Computed values

Co$_5$Ge$_4$Ir$_2$Ni (space group Fmm2) by DFT (PBEsol) → lowest zone-center optical phonon frequency (negative if imaginary) 14.52 1/cm
BaY2O2 (space group I4/mmm) by hybrid DFT (HSE06) → calculated bandgap energy 0.00 eV
Bi$_2$Cu$_2$O$_2$SSe (space group P4mm), uniaxially strained by -1.2% along [001] by r²SCAN+D3(BJ) → a-axis lattice constant 3.886 Å, c 8.634 Å, theoretical density 8.764 g cm⁻³, mean nearest-neighbor separation 2.347 Å, shortest S–X distance (X in the first shell) 2.342 Å, first-shell S bond distance (max.) 2.342 Å
CaMg$_2$O$_8$P$_2$ (space group P$\bar{3}$) by mBEEF (remark: doubtful) → directionally averaged hole effective mass (harmonic mean) 4.547 m_0